Calculated properties

We ran mBEEF on LaRu₂GeP in I4mm, tetragonal (+2% biaxial strain parallel to (001), zero out-of-plane strain) and found that its computed electronic band gap is 0.00 eV.
We ran BLYP on BaLuO₂Cl in P4mm, tetragonal and found that its computed electronic band gap is 3.16 eV.
We ran vdW-DF2 on CsIS2O in Cm and found that its computed electronic band gap is 1.07 eV.
When WAlB in Cmcm is calculated with DFT-LDA, the computed electronic band gap is 0.00 eV.
When NiSn in P6₃/mmc, hexagonal (-0.75% uniaxial deformation along [0001]) is calculated with GGA-PBEsol, the computed electronic band gap is 0.00 eV.
We ran r²SCAN+rVV10 on Ir₂NiPt₂ in R3̄m, rhombohedral and found that its computed electronic band gap is 0.00 eV.
When ZnC₄H₄O₄ in C2, monoclinic is calculated with HSE12, the computed electronic band gap is 7.46 eV.
When Cd₂HgSeTeS in C2, monoclinic is calculated with HLE17, the computed electronic band gap is 0.87 eV.
When HOF in P2₁2₁2₁, orthorhombic is calculated with HSE06+D3, the computed electronic band gap is 6.44 eV.
When wolframite InTaO₄ is calculated with evGW0@r²SCAN, the computed electronic band gap is 5.70 eV.
We ran HSE06 hybrid DFT on MgLi₅ in P6̄2m, hexagonal and found that its computed electronic band gap is 0.00 eV.
When Rb₃InI₄ in Cmmm, orthorhombic is calculated with r2SCAN meta-GGA, the computed electronic band gap is 3.35 eV.